DFT results

gaseous SiFBr, name: bromofluorosilylene
functional: r²SCAN-D4//ωB97X-D3(BJ)
remark: this method's mean absolute error is over its lab check's limit
vertical ionisation energy (VIE): 9.97 eV

gaseous SiMe2(NCO), name: (isocyanato)dimethylsilicon
functional: CCSD(T)//ωB97X-D3(BJ)
remark: not checked against measurements
vertical ionisation energy (VIE): 7.71 eV
adiabatic ionization energy: 6.55 eV
vertical electron affinity: 0.86 eV
EA_adiab: 1.60 eV
vertical detachment energy of the anion: 2.25 eV

gaseous MoSCl, name: chlorosulfidomolybdenum
functional: PBE0-D3(BJ)//ωB97X-D3(BJ)
remark: not checked against measurements
vertical ionisation energy (VIE): 8.60 eV
adiabatic ionization energy: 8.28 eV
vertical electron affinity: 1.78 eV
EA_adiab: 2.01 eV
vertical detachment energy of the anion: 2.17 eV

gaseous SiH3(NsBu2), name: (di-sec-butylamino)silane (DSBAS)
functional: PBE0-D3(BJ)//ωB97X-D3(BJ)
remark: not checked against measurements
vertical ionisation energy (VIE): 7.76 eV
adiabatic ionization energy: 7.40 eV

gaseous OsO2Cl, name: chlorodioxoosmium
functional: r²SCAN-D4//ωB97X-D3(BJ)
remark: not checked against measurements
vertical ionisation energy (VIE): 9.88 eV
adiabatic ionization energy: 9.78 eV
vertical electron affinity: 2.31 eV
EA_adiab: 2.50 eV
vertical detachment energy of the anion: 2.69 eV

gaseous VOBr, name: bromooxovanadium
functional: ωB97M-V//ωB97X-D3(BJ)
remark: not checked against measurements
vertical ionisation energy (VIE): 9.41 eV
adiabatic ionization energy: 8.84 eV
vertical electron affinity: 1.59 eV
EA_adiab: 1.74 eV
vertical detachment energy of the anion: 1.87 eV

gaseous GeS2, name: germanium disulfide
functional: CCSD(T)//ωB97X-D3(BJ)
vertical ionisation energy (VIE): 10.02 eV

gaseous ZnI2, name: zinc diiodide
functional: CCSD(T)//ωB97X-D3(BJ)
vertical ionisation energy (VIE): 9.68 eV